First-principles data

When p-type carriers in beta-bismuth arsenate is calculated with r2SCAN with spin–orbit coupling, the 600 K Seebeck coefficient when doped to 1e+18 carriers per cubic centimeter is 729 uV/K, the 600 K Seebeck coefficient when doped to 1e+19 carriers per cubic centimeter is 531 uV/K, the 600 K Seebeck coefficient when doped to 1e+20 carriers per cubic centimeter is 334 uV/K and the 600 K Seebeck coefficient when doped to 1e+21 carriers per cubic centimeter is 151 uV/K.